Computed values

When Mg₂Hf₂Rh₃ [R3̄m] is calculated with r²SCAN, the per-atom electron population of the occupied Hf(5d) states is 3.0, the occupied Hf 5d band centre relative to EF is -2.77 eV, the per-atom electron population of the occupied Rh(4d) states is 8.5 and the occupied Rh 4d band centre relative to EF is -2.77 eV.
We ran r²SCAN+rVV10 on Rb₃Pr₂BiS₆ [C2/m] and found that its per-atom electron population of the occupied S(3p) states is 4.9 and its band center ε_3p − E_VBM of occupied S states is -1.28 eV.
When La₄BiSbN [Cmcm] is calculated with r²SCAN+rVV10, the per-atom electron population of the occupied N(2p) states is 3.8 and the occupied N 2p band centre relative to EF is -3.24 eV.
When Rb2BaPbSb2 [Pmc21] is calculated with r²SCAN+rVV10, the per-atom electron population of the occupied Rb(4p) states is 6.0, the band center ε_4p − E_VBM of occupied Rb states is -12.60 eV, the per-atom electron population of the occupied Ba(5p) states is 6.0, the band center ε_5p − E_VBM of occupied Ba states is -13.66 eV, the per-atom electron population of the occupied Pb(6s) states is 1.8 and the band center ε_6s − E_VBM of occupied Pb states is -8.42 eV.
We ran r²SCAN on AcBiTiO₆ [P3̄1c] and found that its per-atom electron population of the occupied Bi(6s) states is 1.0, its band center ε_6s − E_VBM of occupied Bi states is -8.05 eV, its per-atom electron population of the occupied Bi(6p) states is 1.1, its band center ε_6p − E_VBM of occupied Bi states is -3.66 eV, its per-atom electron population of the occupied Ac(6d) states is 0.9 and its band center ε_6d − E_VBM of occupied Ac states is -2.17 eV.
We ran r²SCAN on Sr₂CaSi₂ [Immm] and found that its per-atom electron population of the occupied Si(3p) states is 4.0 and its occupied Si 3p band centre relative to EF is -1.64 eV.
When MoAlB MAB phase [Cmcm] is calculated with r²SCAN, the per-atom electron population of the occupied Mo(4d) states is 5.4, the occupied Mo 4d band centre relative to EF is -3.40 eV, the per-atom electron population of the occupied Al(3p) states is 2.1, the occupied Al 3p band centre relative to EF is -4.56 eV, the per-atom electron population of the occupied B(2p) states is 2.4 and the occupied B 2p band centre relative to EF is -5.72 eV.
We ran r²SCAN on Ti₅Ir₆In [Cmmm] and found that its per-atom electron population of the occupied Ti(3d) states is 2.8, its occupied Ti 3d band centre relative to EF is -2.94 eV, its per-atom electron population of the occupied Ir(5d) states is 8.0, its occupied Ir 5d band centre relative to EF is -3.52 eV, its per-atom electron population of the occupied In(5s) states is 1.2 and its occupied In 5s band centre relative to EF is -7.27 eV.